DFT results

PBEsol predicts that PbCdSnS3 [P3m1] (remark: without LO-TO splitting) has a highest zone-center phonon of 242 cm-1. SevenNet-l3i5 (machine-learned potential) predicts that Cr8N [P42/mnm] (remark: without LO-TO splitting) has a highest zone-center phonon of 851 cm-1. PBEsol gives Br2H2O2PbSr [Cm] (remark: without LO-TO splitting) a highest zone-center phonon of 3605 cm-1. SevenNet-0 (machine-learned potential) predicts that MgPtCuIn [F-43m] (remark: without LO-TO splitting) has a highest zone-center phonon of 218 cm-1. SevenNet-0 (machine-learned potential) predicts that Ag2BaBi2 [P4/nmm] (remark: without LO-TO splitting) has a highest zone-center phonon of 127 cm-1. MACE-MPA-0 (machine-learned potential) gives ordered Mg0.5Cd0.25Zn0.25O [P3m1] (remark: without LO-TO splitting) a highest zone-center phonon of 572 cm-1. PET-MAD-S 1.6 (machine-learned potential) gives AuCuPtTi [I-4m2] (remark: without LO-TO splitting) a highest zone-center phonon of 226 cm-1. PBEsol gives RbSb2TlZn2 [P-3m1] (remark: without LO-TO splitting) a highest zone-center phonon of 206 cm-1. SevenNet-0 (machine-learned potential) predicts that GaSb3SnZn [Imm2] (remark: without LO-TO splitting) has a highest zone-center phonon of 173 cm-1. PBEsol predicts that CrCs4Te4 [I-42m] (remark: without LO-TO splitting) has a highest zone-center phonon of 261 cm-1. Stillinger-Weber (force field) gives ordered ZnSe0.2Te0.8 [Cm] (remark: without LO-TO splitting) a highest zone-center phonon of 305 cm-1. PET-OMat-S (machine-learned potential) predicts that AlTaTi [P63/mmc] (remark: without LO-TO splitting) has a highest zone-center phonon of 340 cm-1. PET-OMat-S (machine-learned potential) gives Zr4FeAg [P4/mcc] (remark: without LO-TO splitting) a highest zone-center phonon of 256 cm-1. MACE-MPA-0 (machine-learned potential) predicts that Co4IrNi2 [R3m] (remark: without LO-TO splitting) has a highest zone-center phonon of 241 cm-1. PBEsol gives Ba2O8Sn3 [C2/m] (remark: without LO-TO splitting) a highest zone-center phonon of 594 cm-1. MACE-MPA-0 (machine-learned potential) predicts that Ni4CuAl5 [P4/mmm] (remark: without LO-TO splitting) has a highest zone-center phonon of 340 cm-1.